Simulation summary

r2SCAN meta-GGA predicts that SnSi₄CGe₄ (I4̄m2, No. 119) (+6.75% shear, axes [110] and [001]) has a ⟨dNN⟩ of 2.278 angstrom, a shortest Sn–neighbor distance in the first coordination shell of 2.542 angstrom and a maximum first-shell Sn–neighbour separation r_max of 2.588 angstrom.
r2SCAN meta-GGA predicts that Ru₃Co₂Rh₃ (Pmm2, No. 25) (+3% shear, axes [010] and [001]) has a ⟨dNN⟩ of 2.574 angstrom, a shortest Co–neighbor distance in the first coordination shell of 2.555 angstrom and a maximum first-shell Co–neighbour separation r_max of 2.699 angstrom.
r2SCAN meta-GGA predicts that Pd2AlGe (P21/c) (on the lattice of Pd2AlSn) has a ⟨dNN⟩ of 2.558 angstrom and a Ge-site bond length averaged over the 8 nearest neighbours of 2.728 angstrom.
HSE06 hybrid DFT gives Ga₂S₂Te (I4₁md, No. 109) (remark: doubtful: the cell may not be fully relaxed) a ⟨dNN⟩ of 2.349 angstrom, a shortest Ga–neighbor distance in the first coordination shell of 2.297 angstrom and a maximum first-shell Ga–neighbour separation r_max of 2.559 angstrom.
r2SCAN meta-GGA gives Mg₄Pt₃Al (P4/mmm, No. 123) (in the Mg₄Pt₃In lattice) a ⟨dNN⟩ of 2.789 angstrom and an Al-site bond length averaged over the 12 nearest neighbours of 2.948 angstrom.
r2SCAN meta-GGA predicts that Ga₂Al₂NAs₃ (Cm, No. 8) (in the Ga₂Al₂NP₃ lattice) has a ⟨dNN⟩ of 2.134 angstrom and an As-site bond length averaged over the 4 nearest neighbours of 2.358 angstrom.
r2SCAN meta-GGA gives MgSnSe₂ (P4/mmm, No. 123) (in the MgPbSe₂ lattice) a ⟨dNN⟩ of 2.941 angstrom and a Sn-site bond length averaged over the 6 nearest neighbours of 2.949 angstrom.
HSE06+D3 predicts that ZrSe₃ (P2₁/m, No. 11) (+1.5% shear, axes [010] and [100]) has a ⟨dNN⟩ of 2.529 angstrom, a shortest Zr–neighbor distance in the first coordination shell of 2.723 angstrom and a maximum first-shell Zr–neighbour separation r_max of 2.870 angstrom.
r2SCAN meta-GGA predicts that BaFeGeO₆ (P312, No. 149) (in the BaRuGeO₆ lattice) has a ⟨dNN⟩ of 1.967 angstrom and a Fe-site bond length averaged over the 6 nearest neighbours of 1.867 angstrom.
r2SCAN meta-GGA gives Cd₅OSe₄ (I4̄m2, No. 119) (in the Cd₅OS₄ lattice) a ⟨dNN⟩ of 2.450 angstrom and a Se-site bond length averaged over the 4 nearest neighbours of 2.563 angstrom.
DFT (PBEsol) predicts that a sheet of MoSn3Se8 (remark: not the ground state) has a ⟨dNN⟩ of 2.618 angstrom, a thickness t measured between outermost atomic centres of 3.340 angstrom, a lattice constant a of 3.652 angstrom, a cell length b of 13.37 angstrom and a Mo-site bond length averaged over the 6 nearest neighbours of 2.552 angstrom.
DFT (PBEsol) gives Ir6CoNi (C2/m) (spins 120° spiral) a ⟨dNN⟩ of 2.642 angstrom.